(1 0 0)-oriented Fr2TaOCl5 surface [I4mm], 7.1 Å thick film by HSE => mean distance to the nearest neighbour 2.497 Å, distance between the film's outermost nuclei 6.617 Å, shortest distance between two atoms 1.731 Å